Computed values

formula	symmetry	case	functional	remark	result	lab value
ordered Ge₀.₅SiSn₀.₅PbC₂	P1	-	r²SCAN	-	volume 16.2 Å³ per atom	-
NiAs-type IrSn	P63/mmc	-	HSE06	without LO-TO splitting	top optical phonon 175 cm⁻¹	-
GaIn₄N₂Sb₃	R3m	-	r²SCAN+D3(BJ)+SOC	-	density of states within about 0.2 eV of the Fermi level 0.161 states/eV per atom	-
ordered Ge₀.₂₅Si₀.₇₅C	P-4m2	ε = +3% along [001], all other strain components zero	GGA-PBEsol	-	lowest optical phonon at the zone centre (negative if imaginary) 200.8 cm⁻¹; mean electronic relative permittivity 7.416; long-wavelength refractive index (mean over directions) 2.723	-
ZnAl2O4 spinel	Fd-3m	-1% biaxial strain in the (001) plane	HSE06+BSE	-	refractive index at 589 nm with excitons 1.830	unstrained ZnAl2O4 (gahnite, Fd-3m): refractive index = 1.8 (at 589 nm, approximate value)
GaLiMgO₃	Imm2	same cell size and shape as LiMgInO₃	ωB97X	-	calculated smallest direct gap 9.075 eV	-
CoHfNiTa	Amm2	-	SevenNet-0 (machine-learned potential)	-	energy of formation -0.38 eV per atom	-
Cu₇Ti	Fm-3m	-	MS-B86bl	-	energy of formation 0.07 eV per atom	-
indium(II) selenide (InSe)	R-3m	-	HSE06+D3	-	density 5.328 g/cm³; mean distance to the nearest neighbour 2.641 Å; lattice constant a 4.034 Å; lattice constant c 25.72 Å; mean distance from the In site to its first shell of neighbours 2.641 Å	InSe (phase not stated): density = 5.55 g/cm³
CuORb	Cmcm	-	GGA-PBEsol	-	calculated band gap 1.09 eV	-
CoPt₃	C2/m	under biaxial strain of +1.2% in the (001) plane	HSE12s	-	calculated band gap 0.00 eV	-
chloromagnesite (anhydrous magnesium chloride)	-	-	PET-MAD-S 1.6+D3(BJ) (machine-learned potential)	-	lowest optical phonon at the zone centre (negative if imaginary) 161.7 cm⁻¹	-